Computed values

According to PBEsol, La at the Σ3 (111)[1-10] symmetric tilt grain boundary in fcc Cu (one solute atom per 0.66 nm²) (remark: the same calculation in r2SCAN missed its lab check) has a segregation energy at the most stable site, relative to a substitutional site in bulk Cu (negative = favorable segregation) of 0.13 eV.